DFT results

r²SCAN+rVV10 run on I41/amd Sn(100) on Fm-3m AcH2(110) finished: separation work = 1.21 J/m², shortest nearest-neighbour distance across the interface = 3.20 Å, contact potential difference Φ(Sn) − Φ(AcH2) = 2.28 eV
r²SCAN+rVV10 run on tetragonal Ta2Si(112) on a hexagonal WN(0001) substrate finished: separation work = 6.31 J/m², shortest nearest-neighbour distance across the interface = 2.54 Å, contact potential difference Φ(Ta2Si) − Φ(WN) = -1.18 eV